Simulation summary

KBiSe2 [C2/c, No. 15] by r2SCAN → crystal density 5.00 g/cm^3, energy above the lowest-energy combination of other phases 47 meV atom⁻¹, cohesion energy 2.92 eV/atom
BaLu2O4 [Cmcm, No. 63] by PBE → crystal density 8.52 g/cm^3, energy above the lowest-energy combination of other phases 43 meV atom⁻¹, cohesion energy 6.46 eV/atom
LiLa2FeO6 [R-3] by r2SCAN → crystal density 6.46 g/cm^3, energy above the lowest-energy combination of other phases -91 meV atom⁻¹, cohesion energy 5.89 eV/atom
Na5AuAs2 [P63/mmc, No. 194] by r2SCAN+rVV10 → crystal density 3.92 g/cm^3, cohesion energy 2.49 eV/atom
Sn2TaO2F5 [C2/c, No. 15], NSP calculation by r2SCAN+rVV10 → crystal density 4.98 g/cm^3, cohesion energy 5.24 eV/atom
CsPb2SnO6 [C2/m] by r2SCAN → crystal density 5.93 g/cm^3, cohesion energy 3.97 eV/atom, density of states at the Fermi level 0.18 per eV per atom
zircon-type yttrium chromate(V) by r2SCAN+U → crystal density 4.31 g/cm^3, energy above the lowest-energy combination of other phases -28 meV atom⁻¹
CaGdReO6 [C222, No. 21] by r2SCAN → crystal density 6.11 g/cm^3, cohesion energy 6.06 eV/atom